crystal; case; theory; remark; thermochemical threshold energy at 0 K [eV]
O⁻ + W(O)H⁺ ion-pair channel of gas-phase WO2H under electron impact; -; r2SCAN-D4//ωB97X-D3(BJ); not checked against measurements; 14.01
the gas-phase dissociative electron attachment e⁻ + GeMe2Br → GeMe2 + Br⁻; -; ωB97M-V//ωB97X-D3(BJ); "not checked against measurements; a structure keeps a stray imaginary mode"; -0.78
gas-phase dissociative ionization e⁻ + In(CH2SiMe3)Cl2 → InCl2⁺ + CH2SiMe3 + 2 e⁻; -; B2GP-PLYP-D3(BJ)//ωB97X-D3(BJ); not checked against measurements; 10.91
reaction FeCl3(g) + e⁻ → FeCl2⁺(g) + Cl(g) + 2e⁻; -; B2GP-PLYP-D3(BJ)//ωB97X-D3(BJ); not checked against measurements; 12.43
gas-phase electron-impact dissociative ionization e + SiCl3(NCO) → SiCl3⁺ + NCO + 2e; -; r2SCAN-D4//ωB97X-D3(BJ); not checked against measurements; 12.81
F⁻ + CF2CN⁺ ion-pair channel of gas-phase CF3CN under electron impact; parent molecule: trifluoroacetonitrile; PBE0-D3(BJ)//ωB97X-D3(BJ); not checked against measurements; 11.17
N2⁺ + W⁻ ion-pair channel in gas-phase electron–W(N2) collisions; -; PBE0-D3(BJ)//ωB97X-D3(BJ); "not checked against measurements; includes a large, rough spin-orbit shift; a ground state's spin is unsure"; 15.50
reaction AlCl2(NC4H8)(g) + e⁻ → AlCl(NC4H8)⁺(g) + Cl(g) + 2e⁻; ligand: pyrrolidino; PBE0-D3(BJ)//ωB97X-D3(BJ); not checked against measurements; 12.00
electron-impact dissociative attachment of RuHF3 gas forming RuHF2 and F⁻; -; PBE0-D3(BJ)//ωB97X-D3(BJ); "not checked against measurements; a ground state's spin is unsure"; -0.19
gas-phase electron-impact dissociative ionization e + Fe(CO)4(PH3) → Fe(CO)4⁺ + PH3 + 2e; -; PBE0-D3(BJ)//ωB97X-D3(BJ); "not checked against measurements; the double hybrid and the other functionals disagree; a ground state's spin is unsure"; 8.61
NH3⁺ + Si⁻ ion-pair channel in gas-phase electron–Si(NH3) collisions; -; CCSD(T)//ωB97X-D3(BJ); not checked against measurements; 9.65
WBr4⁻ formation by electron attachment to gas-phase WClBr4 with loss of a neutral chlorine atom; -; B2GP-PLYP-D3(BJ)//ωB97X-D3(BJ); not checked against measurements; 0.65
gas-phase dissociative ionization e⁻ + MoCl5(NMe3) → MoCl4(NMe3) + Cl⁺ + 2 e⁻; -; PBE0-D3(BJ)//ωB97X-D3(BJ); not checked against measurements; 14.55
gas-phase ion-pair formation e⁻ + Ge(CH2tBu)Cl3 → GeCl3⁻ + CH2tBu⁺ (rearranged) + e⁻; -; r2SCAN-D4//ωB97X-D3(BJ); not checked against measurements; 5.72
gas-phase dissociative electron attachment e⁻ + B(CH2Ph)Cl2 → B(CH2Ph)Cl⁻ + Cl; -; B2GP-PLYP-D3(BJ)//ωB97X-D3(BJ); not checked against measurements; 4.44
gas-phase dissociative ionization e⁻ + Ir(acac)3 → Ir(acac)2 + acac⁺ (rearranged) + 2 e⁻; acac: acetylacetonato; ωB97M-V//ωB97X-D3(BJ); not checked against measurements; 11.62
the gas-phase dissociative electron attachment e⁻ + InPhCl2 → InCl2 + Ph⁻; -; B2GP-PLYP-D3(BJ)//ωB97X-D3(BJ); not checked against measurements; 2.12
the gas-phase ion-pair formation e⁻ + Sb(SiMe3)3 → Sb(SiMe3)2⁻ + SiMe3⁺ + e⁻; -; ωB97M-V//ωB97X-D3(BJ); not checked against measurements; 7.12
gas-phase dissociative electron attachment e⁻ + GaMe(OiPr) → GaMe + OiPr⁻; -; B2GP-PLYP-D3(BJ)//ωB97X-D3(BJ); not checked against measurements; 0.69
AsF3 + O⁺ + 2e⁻ channel in the electron ionization of gas-phase AsOF3; -; ωB97M-V//ωB97X-D3(BJ); not checked against measurements; 16.40
the gas-phase dissociative ionization e⁻ + Al(OAc)2 → Al(OAc)⁺ + OAc + 2 e⁻; -; ωB97M-V//ωB97X-D3(BJ); not checked against measurements; 11.71
electron-impact dissociative attachment of ZrCl3(NSi2H6) gas forming ZrCl2(NSi2H6) and Cl⁻; -; ωB97M-V//ωB97X-D3(BJ); not checked against measurements; 1.39
the gas-phase dissociative ionization e⁻ + SiCl3(O2CH) → SiCl2(O2CH) + Cl⁺ + 2 e⁻; -; ωB97M-V//ωB97X-D3(BJ); not checked against measurements; 17.82
GaH2 + Br⁺ + 2e⁻ channel in the electron ionization of gas-phase GaH2Br; -; ωB97M-V//ωB97X-D3(BJ); not checked against measurements; 15.60
the gas-phase dissociative ionization e⁻ + ZnH(OSiMe3) → ZnH⁺ + OSiMe3 + 2 e⁻; -; r2SCAN-D4//ωB97X-D3(BJ); not checked against measurements; 12.51
electron-impact dissociative attachment of BFCl2 gas forming BCl2 and F⁻; -; B2GP-PLYP-D3(BJ)//ωB97X-D3(BJ); not checked against measurements; 3.68
the gas-phase dissociative ionization e⁻ + TiH3Cl → TiH3 + Cl⁺ + 2 e⁻; -; B2GP-PLYP-D3(BJ)//ωB97X-D3(BJ); not checked against measurements; 17.38
the gas-phase dissociative ionization e⁻ + SnMe(OH)3 → SnMe(OH)2 + OH⁺ + 2 e⁻; -; CCSD(T)//ωB97X-D3(BJ); not checked against measurements; 16.96
the gas-phase ion-pair formation e⁻ + Mo(NtBu)F → MoF⁻ + NtBu⁺ (rearranged) + e⁻; -; r2SCAN-D4//ωB97X-D3(BJ); "not checked against measurements; a ground state's spin is unsure"; 10.00
gas-phase dissociative ionization e⁻ + Mg(OH)(OiPr) → Mg(OiPr) + OH⁺ + 2 e⁻; -; PBE0-D3(BJ)//ωB97X-D3(BJ); not checked against measurements; 17.31
the gas-phase dissociative ionization e⁻ + Ru(EtCp)Et → RuEt + EtCp⁺ + 2 e⁻; -; ωB97M-V//ωB97X-D3(BJ); "not checked against measurements; a species has a lower, rearranged form; a ground state's spin is unsure"; 12.18
gas-phase dissociative ionization e⁻ + SH(OEt) → SH⁺ + OEt + 2 e⁻; -; CCSD(T)//ωB97X-D3(BJ); "not checked against measurements; a structure keeps a stray imaginary mode"; 12.89